First-principles data

We ran PBEsol+D3(BJ) on monoclinic SnAsTe3 (space group P21/m) (remark: doubtful: it includes the strain energy of another functional's geometry) and found that its formation energy per atom is -0.1 eV per atom.
We ran hybrid DFT (HSE06) on monoclinic In6BiSb2Se3 (space group C2/m) and found that its formation energy per atom is -0.3 eV per atom.
We ran r2SCAN+rVV10+SOC on monoclinic Sb6Se4Te5 (space group C2/m) (remark: doubtful: it includes the strain energy of another functional's geometry) and found that its formation energy per atom is -0.2 eV per atom.
When CdHg4Se2Te3 (space group I-4m2) is calculated with AM05, the formation energy per atom is -0.3 eV per atom.